Simulation summary

Cd3AlGaSnO8 [No. 8], (010)-plane biaxial strain: -2%
functional: DFT-PBE
cell volume per atom: 13 Å³ per atom

Co3Ni5B4 [No. 38]
functional: PET-OMat-S (machine-learned potential)
G_H: 104.8 GPa
VRH-averaged elastic modulus E: 276.7 GPa

MgZnSnO4 [No. 74], (001)-plane biaxial strain: +2%
functional: DFT-PBEsol
elastic strain energy: 4.689 meV per atom
average in-plane normal stress (+ tensile, − compressive): 3.253 GPa

CsRbNaScF6 [No. 131]
functional: DFT-PBEsol
cell volume per atom: 16 Å³ per atom